Calculated properties

## CN adlayer on the Si-terminated Mo₅Si₃(110) surface, simulation cell of 1.01 nm² in the surface plane
RPBE//rev-vdW-DF2 results
remark: not checked against measurements; the surface itself rearranges; at best metastable in rev-vdW-DF2; may be far too high, as forms that rebuild the surface were set aside
average formation energy per adsorbate at a coverage of 13.9 nm⁻², relative to gas-phase CH₄, NH₃ and H₂: 3.69 eV
average formation energy per adsorbate at a coverage of 14.9 nm⁻², relative to gas-phase CH₄, NH₃ and H₂: 3.89 eV

## InGaZnO₄ in the amorphous phase, O atom (bonded to 2 In and 2 Ga; 3.83 Å from the defect) at interstitial H (charge -1; as H on metal; nearest metals Ga at 1.8 Å, In at 1.9 Å, Ga at 2.7 Å, Zn at 3.0 Å and In at 3.1 Å)
HSE06 on r2SCAN geometries results
remark: such values missed their lab check; a learned potential made the glass; usually not the lowest form at this charge
¹⁷O NMR quadrupolar coupling parameter C_Q: -2.96 MHz

## bare m-HfO₂(1̄11) with adsorbed NH₃, associative (non-dissociative) adsorption at 0.76 nm⁻²
r2SCAN+rVV10 results
energy of adsorption, negative when adsorption is favorable: -1.43 eV

## Ru(0001), with a quarter layer of O in hcp hollows (2×2), surface Ru atom (bonded to 9 Ru, and to S of the adsorbate; 1.2 Å below the adsorbate-free surface's top heavy atom) beside intact adsorbed H2S, coverage 0.99 per nm²
r2SCAN on r2SCAN+rVV10 geometries results
ground-state partial charge on Ru from Bader analysis: 0.04 e
Q_Bader of Ru (final state, incl. core-hole charge): -0.26 e

## NO adsorbed on bare TiN(111), ending in Ti, coverage 1.08 per nm², intact
r2SCAN+rVV10 results
remark: the slab's magnetism is unchecked; the slab's magnetism is probably much exaggerated
net Bader charge of the adsorbate: -1.65 e
adsorption-induced work function change: 0.01 eV
unsigned net spin moment of the adsorbate by Hirshfeld population analysis: 0.02 μB

## amorphous SiO₂ with 4.1 OH/nm², MoCl5 adsorbed on a full inhibitor layer of methanesulfonic acid (bound by MeSO3H + OH* → CH3SO3* + H2O; 3.4 per nm²), lateral cell area: 1.45 nm²
rev-vdW-DF2//r2SCAN+rVV10 results
remark: not checked against measurements; one patch of a glass that a learned potential made; the slab has a lower form
energy of molecular adsorption, with negative values meaning bound: -0.61 eV

## the aqueous cleavage of the Si-Si bond of Si(SiH3)F2-SiH3 (a cluster model of silicon) by water (helped by NH3), 3 further explicit waters, etchant at 1 mol/L, an alternative to the lowest path found, associative path
PBE0-D3(BJ)/SMD//B3LYP-D4 results
remark: this method missed its lab check
overall free-energy barrier ΔG‡ (25 °C, largest climb from the reactants or any earlier minimum): 49.7 kJ mol⁻¹

## 3C-carborundum, F at an interstitial site
HSE06 hybrid DFT results
remark: this charge state isn't settled
F–C nearest-neighbour bond length for charge +1: 1.51 Å
F–Si nearest-neighbour bond length for charge -1: 1.88 Å

## aqueous conversion of [Ta(C4H4O5)(OH)3(H2O)] (distorted octahedral, singlet, ligand bound by 1 alcohol O and 1 carboxyl O, protonated at carboxyl O) to [Ta(C4H4O5)(OH)3] (octahedral, singlet, ligand bound by 1 alcohol O and 2 carboxyl O, protonated at carboxyl O), balanced by liquid water; ligand, in any protonation state: L-malate
ωB97M-V/SMD//B3LYP-D4 with no outer waters results
remark: not checked against measurements
change in standard Gibbs free energy at 25 °C: -1.2 kJ mol⁻¹

## (2×2)-O_fcc/Ir(111) at θ_O = 0.25, C atom (in C5MoO5; bonded to O, and to O and Ir of the surface) of reacted Mo(CO)6 (split into C5MoO5 (on Ir and O) and CO (on Ir)), adsorbate coverage of 0.98 per nm²
RPBE ΔSCF on r2SCAN+rVV10 geometries results
remark: its lab check passed, but had no case like this; other products may be lower
C 1s binding energy (referenced to the Fermi level, calibrated to one measured line): 286.59 eV

## thermal atomic layer deposition of Mo on Mo(110) using MoOF₄, HI and H₂, pulsed in that order, doses: 10 Pa for 2 s then 100 Pa for 10 s then 100 Pa for 10 s, with 5 s purges
a mean-field microkinetic model on optB88-vdW//rev-vdW-DF2 (worse than guessing on published processes) results
remark: this model missed its lab check; saturation is unsure, as dense layers rebuild the surface; no growth of Mo, with solid MoI2 favoured; that may be false, as this functional puts deposition too far uphill
net Mo gain per ALD cycle at a substrate temperature of 100 °C: 0.00 atoms/nm²

## amorphous Si₃N₄ with 4.3 NH₂ and 4.3 NH per 100 Å² of surface, reaction aniline → NHPh* + H* (by N-H scission, opening one of the surface's Si-N bonds), lateral cell area: 1.16 nm²
r2SCAN+rVV10 results
remark: its edge-sharing tetrahedra may be unusually reactive; one patch of a glass that a learned potential made; the slab has a lower form
final-state (FS) bond length of the new H–N bond: 1.01 Å
final-state (FS) bond length of the new N–Si bond: 1.76 Å